Q: What does r2SCAN meta-GGA give for Zr2FeAl3 (R-3m, no. 166)?
A: The magnetization is 0.19 T and the DOS spin polarization at E_F is 23 %.

Q: What does r2SCAN+U give for Fr2NaCeBr6 (Fm-3m, no. 225)?
A: The magnetization is 0.030 T.

Q: What does r2SCAN meta-GGA give for La9InAl2 (P4/mmm, no. 123)?
A: The magnetization is 0.036 T and the DOS spin polarization at E_F is 11 %.

Q: What does r2SCAN+rVV10 give for VW3Se8 (P-6m2, no. 187)?
A: The magnetization is 0.046 T and the DOS spin polarization at E_F is -46 %.

Task: estimate the r2SCAN+rVV10 result for Ta2VSe2S4 (R3m, no. 160).
Answer: magnetization 0.15 T and DOS spin polarization at E_F -47 %

Q: What does r2SCAN meta-GGA give for Sc11Mg9Zn4 (Cmmm, no. 65)?
A: The magnetization is 0.002 T and the DOS spin polarization at E_F is -7 %.

Task: estimate the r2SCAN meta-GGA result for VWFe4 (P-3m1, no. 164).
Answer: magnetization 1.11 T and DOS spin polarization at E_F -30 %

Q: What does r2SCAN+U give for Eu3Ti2O5 (Immm, no. 71)?
A: The magnetization is 1.75 T and the DOS spin polarization at E_F is 66 %.